First-principles data

According to HSE06, TlYSeS (P63mc) has a calculated energy band gap of 1.90 eV.

According to HSE06, BaSrVS4 (P21/m) has a calculated energy band gap of 1.44 eV.

According to HSE06, RbYbCl3 (P63/mmc) has a calculated energy band gap of 2.60 eV.

According to HSE06, SrPdGe (P21/c) has a calculated energy band gap of 0.00 eV.

At the HSE06 level, Cs2CrSe2S (C2/c) shows a calculated energy band gap of 0.81 eV.

According to HSE06, BaMn2C2 (I4/mmm) has a calculated energy band gap of 0.00 eV.

At the HSE06 level, C11H10Cl2N2NiO (P-1) shows a calculated energy band gap of 2.58 eV.

At the HSE06 level, KNa2PSe4 (P-421c) shows a calculated energy band gap of 2.29 eV.

According to HSE06, TlAgI2 (I4/mcm) has a calculated energy band gap of 2.02 eV.

At the HSE06 level, Au4HgP10 (R3m) shows a calculated energy band gap of 0.00 eV.

At the r2SCAN+rVV10 level, Rb2MgBr3Cl (Immm) shows a calculated energy band gap of 4.84 eV.

According to r²SCAN, TaAl2 (Cmcm) has a calculated energy band gap of 0.00 eV.

At the HSE06 level, Cu2MgO4 (Fd-3m) shows a calculated energy band gap of 2.09 eV.

At the HSE06 level, Pb2CdTeO6 (C2/c) shows a calculated energy band gap of 3.21 eV.

At the r²SCAN level, Ca3Ni4Ge2 (C2/m) shows a calculated energy band gap of 0.00 eV.

At the HSE06 level, Cs2GdYS4 (P-3m1) shows a calculated energy band gap of 3.11 eV.

According to r2SCAN+rVV10, CrHf3S8 (R-3m) has a calculated energy band gap of 0.00 eV.

According to r2SCAN+rVV10, Cd3MnS4 (P-43m) has a calculated energy band gap of 1.53 eV.

According to HSE06, CuFeBr3Cl (P1) has a calculated energy band gap of 2.08 eV.

At the r2SCAN+rVV10 level, Ga2Po5 (I4/m) shows a calculated energy band gap of 0.77 eV.

At the r2SCAN+U level, Sr3LaMn2Ti2O12 (R-3m) shows a calculated energy band gap of 1.27 eV.

At the HSE06 level, Sc3Ni2IrSn3 (P-62m) shows a calculated energy band gap of 0.00 eV.

At the HSE06 level, K2MgU2Se6 (C2/m) shows a calculated energy band gap of 2.04 eV.

According to r²SCAN, Sr2Ni8P (Amm2) has a calculated energy band gap of 0.00 eV.